{"formula": "YBiO2Te", "sg": "I4mm", "xc": "PBE", "mass density [g/cc]": 7.553, "average nearest-neighbor distance [Å]": 2.517, "lattice parameter along the a axis [Å]": 3.979, "lattice constant c [Å]": 12.70, "average of the 4 shortest interatomic distances from the Y site [Å]": 2.267}
{"formula": "PdFe2Ru", "sg": "P4/mmm, No. 123", "case": "at 6 GPa", "xc": "r2SCAN", "remark": "doubtful", "magnetization M [μ_B/atom]": 0.00}
{"formula": "AlBNSb", "sg": "P3m1", "xc": "rev-vdW-DF2", "mass density [g/cc]": 4.508, "average nearest-neighbor distance [Å]": 2.190, "lattice parameter along the a axis [Å]": 2.776, "lattice constant c [Å]": 9.578, "average of the 9 shortest interatomic distances from the Sb site [Å]": 2.894}
{"formula": "TlCuSe2", "sg": "I-42d, No. 122", "case": "-0.75% biaxial strain in the (110) plane", "xc": "PBEsol", "energy relative to the unstrained structure [meV/atom]": 0.866, "mean in-plane stress σ∥ (positive = tensile) [GPa]": -0.679}